crystal & space group & case & method & result \\
\hline
HfCrN & P4/nmm, no. 129 & point defect Mn_Cr, site fraction 1/8 & DFT (PBEsol) & substitutional energy -0.05 eV \\
(100) CaMgP surface & I4/mmm, no. 139 & 6.1 Å thick & DFT (PBEsol) & surface energy σ 1.06 J m⁻² \\